Simulation summary

Calculations on the aqueous cleavage of the Si-N bond of Si(SiH3)3-NHSiH3 (a cluster model of silicon-rich nitride) by water (helped by H3PO4) (3 additional explicit water molecules, 1 M etchant, direct pathway without adduct formation) with ωB97M-V/C-PCM//B3LYP-D4 (remark: this method missed its lab check; the change with temperature is unreliable; ωB97M-V's Si-N barriers are far below those from measured etch rates) yield a decadic logarithm of the Eyring–Polanyi rate per bond in s⁻¹ at 80 °C with etchant at 1 mol dm⁻³ of 5.0 and a decadic logarithm of the Eyring–Polanyi rate per bond in s⁻¹ at 160 °C with etchant at 1 mol dm⁻³ of 4.6. Calculations on a free-standing 1.92 nm diameter [111] nanowire of NiAl [Pm-3m] (122 atoms per repeat, as Al61Ni61) with r²SCAN yield a proportion of bulk bonds up to 2.97 Å long missing from the unrelaxed as-cut structure of 13 % and a proportion of under-coordinated atoms in the unrelaxed, as-cut geometry of 39 %. With r2SCAN on HSE06 geometries, we obtain for an As_N-Ca_Ga pair in wurtzite gallium mononitride (charge 0, spin 1/2, about C3v symmetry, nucleus: Ca with 4 N at 2.19 to 2.50 Å and 1 As at 2.63 Å, part of the defect, 2.63 Å from the atom with the most spin) (remark: the isotropic part lacks core polarization) a ⁴³Ca Fermi contact coupling of -19.8 MHz and an anisotropic ⁴³Ca hyperfine constant b (A∥ = a + 2b) of -5.63 MHz. Calculations on In interstitial in a-WO3 (defect charge +3, ensemble average over cells) with HSE06 on r2SCAN geometries (remark: not checked against measurements; a learned potential made the glass; may be too low, as a lower state was found) yield an E_m for migration 10 Å away from the lowest-energy site of 2.64 eV. Calculations on HfS2 in space group P-3m1 doped to 3.1×10²⁰ cm⁻³ with V on the Hf sublattice (2.08% of sites) (layered bulk, neutral dopants in a periodic supercell, undoped r2SCAN+rVV10 lattice parameters, without SOC) with LAK on r2SCAN+rVV10 geometries (remark: not checked against measurements) yield a ΔE on doping of the lowest split CBM level (minority spin) of -0.264 eV, a spectral weight of the lowest level of the split conduction band edge (minority spin) of 12 %, a change in energy with doping of the next-to-lowest level split from the bottom of the conduction band, for minority spin of 0.020 eV and a 2nd-lowest E_c sublevel spectral weight (minority spin) of 83 %. Calculations on a Si atom (in Cl5Si2; bonded to 2 Cl and Si, and to O of the surface) of reacted Si2Cl6 (split into Cl5Si2 (on O) and Cl (on Zn)) on hydroxylated wurtzite ZnO(0001) surface with 5.6 OH per nm² in bridge sites (coverage 0.92 × 10¹⁴ cm⁻²) with r2SCAN+rVV10 (remark: the slab has an unscreened polarization field; other products may be lower) yield a Si-Cl bond length (min) of 2.05 Å, a maximum bond distance r_max(Si–Cl) of 2.08 Å, a bond length d(Si-Si) of 2.34 Å, a Si–O bond length to the surface of 1.57 Å and a z coordinate relative to the highest non-hydrogen atom of the slab without adsorbate of 2.0 Å. Calculations on a Hf atom (in C6H18HfN3; bonded to 3 N, and to 3 O of the surface) of the adsorbed product of the step O-H* + Hf(NMe2)4 → O-Hf(NMe2)3* + HNMe2 on hydroxylated monoclinic ZrO2(001), with 7.5 bridging OH per nm² (coverage 0.93 per nm²) with PBEsol ΔSCF on r2SCAN+rVV10 geometries (remark: its lab check passed, but had no case like this; its calibration, in a metal, may not carry over; the product may have lower forms; less sure for a transition metal in a compound) yield a BE(Hf 4f7/2) relative to E_vac of the surface prior to adsorption (single-line experimental calibration) of 20.08 eV. Calculations on the etch step (*O)3Si(CF3) + HCl(g) → (*O)3SiCl + CHF3(g) (HCl replacing CF3) on α-cristobalite SiO2(101) with 4.9 single silanols per nm² (1.63 nm² cell) with RPBE//r2SCAN+rVV10 (remark: r2SCAN+rVV10 missed its lab check on barriers) yield an activation energy E_a with respect to the adsorbed reactant state of 2.81 eV.